Simulation summary

formula  system  method  remark  result
isolated Ti⁰–Pb⁰ atom pair  lowest electronic state found, the interaction energy over the bare nuclei's repulsion  scalar-relativistic r2SCAN  not checked against measurements; r2SCAN's free Ti atom has a configuration that isn't the lowest in CCSD(T); lacks spin-orbit coupling, which matters here  screening function χ at an internuclear separation of 1 Å 0.00735; screening function χ at an internuclear separation of 1.1 Å 0.00540; screening function χ at an internuclear separation of 1.2 Å 0.00397; screening function χ at an internuclear separation of 1.3 Å 0.00291; screening function χ at an internuclear separation of 1.4 Å 0.00211; screening function χ at an internuclear separation of 1.5 Å 0.00150
an isolated pair of neutral Br and Pd atoms  lowest electronic state found, the interaction energy over the bare nuclei's repulsion  scalar-relativistic r2SCAN  not checked against measurements  screening function χ at an internuclear separation of 0.3 Å 0.127; screening function χ at an internuclear separation of 0.35 Å 0.0996; screening function χ at an internuclear separation of 0.4 Å 0.0805; screening function χ at an internuclear separation of 0.45 Å 0.0644; screening function χ at an internuclear separation of 0.5 Å 0.0509; screening function χ at an internuclear separation of 0.6 Å 0.0336
an isolated pair of neutral Sn atoms  lowest electronic state found, the interaction energy over the bare nuclei's repulsion  scalar-relativistic r2SCAN  not checked against measurements  screening function χ at an internuclear separation of 1.4 Å 0.00187; screening function χ at an internuclear separation of 1.5 Å 0.00129; screening function χ at an internuclear separation of 1.6 Å 0.000883; screening function χ at an internuclear separation of 1.8 Å 0.000376; screening function χ at an internuclear separation of 2 Å 0.000110; screening function χ at an internuclear separation of 2.2 Å -4.64e-05
isolated F⁰–Na⁰ atom pair  lowest electronic state found, the interaction energy over the bare nuclei's repulsion  scalar-relativistic r2SCAN  not checked against measurements  screening function χ at an internuclear separation of 0.8 Å 0.0329; screening function χ at an internuclear separation of 0.9 Å 0.0261; screening function χ at an internuclear separation of 1 Å 0.0190; screening function χ at an internuclear separation of 1.1 Å 0.0124; screening function χ at an internuclear separation of 1.2 Å 0.00672; screening function χ at an internuclear separation of 1.3 Å 0.00248
isolated Sc⁰–Ta⁰ atom pair  lowest electronic state found, the interaction energy over the bare nuclei's repulsion  scalar-relativistic r2SCAN  not checked against measurements; lacks spin-orbit coupling, which matters here  screening function χ at an internuclear separation of 1 Å 0.00603; screening function χ at an internuclear separation of 1.1 Å 0.00414; screening function χ at an internuclear separation of 1.2 Å 0.00283; screening function χ at an internuclear separation of 1.3 Å 0.00188; screening function χ at an internuclear separation of 1.4 Å 0.00118; screening function χ at an internuclear separation of 1.5 Å 0.000696
an isolated pair of neutral Si and Mo atoms  lowest electronic state found, the interaction energy over the bare nuclei's repulsion  scalar-relativistic r2SCAN  not checked against measurements  screening function χ at an internuclear separation of 1.1 Å 0.00869; screening function χ at an internuclear separation of 1.2 Å 0.00601; screening function χ at an internuclear separation of 1.3 Å 0.00410; screening function χ at an internuclear separation of 1.4 Å 0.00268; screening function χ at an internuclear separation of 1.5 Å 0.00168; screening function χ at an internuclear separation of 1.6 Å 0.000950
isolated Y⁰–Bi⁰ atom pair  lowest electronic state found, the interaction energy over the bare nuclei's repulsion  scalar-relativistic r2SCAN  not checked against measurements  screening function χ at an internuclear separation of 0.35 Å 0.0818; screening function χ at an internuclear separation of 0.4 Å 0.0645; screening function χ at an internuclear separation of 0.45 Å 0.0509; screening function χ at an internuclear separation of 0.5 Å 0.0405; screening function χ at an internuclear separation of 0.6 Å 0.0269; screening function χ at an internuclear separation of 0.7 Å 0.0186
isolated Sn⁰–W⁰ atom pair  lowest electronic state found, the interaction energy over the bare nuclei's repulsion  scalar-relativistic r2SCAN  not checked against measurements; lacks spin-orbit coupling, which matters here  screening function χ at an internuclear separation of 1.1 Å 0.00378; screening function χ at an internuclear separation of 1.2 Å 0.00271; screening function χ at an internuclear separation of 1.3 Å 0.00194; screening function χ at an internuclear separation of 1.4 Å 0.00138; screening function χ at an internuclear separation of 1.5 Å 0.000966; screening function χ at an internuclear separation of 1.6 Å 0.000665
an isolated pair of neutral Hg and Tl atoms  lowest electronic state found, the interaction energy over the bare nuclei's repulsion  scalar-relativistic r2SCAN  not checked against measurements; lacks spin-orbit coupling, which matters here  screening function χ at an internuclear separation of 1.2 Å 0.00222; screening function χ at an internuclear separation of 1.3 Å 0.00160; screening function χ at an internuclear separation of 1.4 Å 0.00113; screening function χ at an internuclear separation of 1.5 Å 0.000805; screening function χ at an internuclear separation of 1.6 Å 0.000564; screening function χ at an internuclear separation of 1.8 Å 0.000269
isolated Sb⁰–Bi⁰ atom pair  lowest electronic state found, the interaction energy over the bare nuclei's repulsion  scalar-relativistic r2SCAN  not checked against measurements  screening function χ at an internuclear separation of 0.9 Å 0.00875; screening function χ at an internuclear separation of 1 Å 0.00618; screening function χ at an internuclear separation of 1.1 Å 0.00435
isolated Mo⁰–Rh⁰ atom pair  lowest electronic state found, the interaction energy over the bare nuclei's repulsion  scalar-relativistic r2SCAN  not checked against measurements  screening function χ at an internuclear separation of 1.3 Å 0.00184; screening function χ at an internuclear separation of 1.4 Å 0.00111; screening function χ at an internuclear separation of 1.5 Å 0.000622; screening function χ at an internuclear separation of 1.6 Å 0.000302; screening function χ at an internuclear separation of 1.8 Å -2.69e-05; screening function χ at an internuclear separation of 2 Å -0.000147
isolated Fe⁰–In⁰ atom pair  lowest electronic state found, the interaction energy over the bare nuclei's repulsion  scalar-relativistic r2SCAN  not checked against measurements  screening function χ at an internuclear separation of 0.3 Å 0.133; screening function χ at an internuclear separation of 0.35 Å 0.104; screening function χ at an internuclear separation of 0.4 Å 0.0831; screening function χ at an internuclear separation of 0.45 Å 0.0674; screening function χ at an internuclear separation of 0.5 Å 0.0548; screening function χ at an internuclear separation of 0.6 Å 0.0349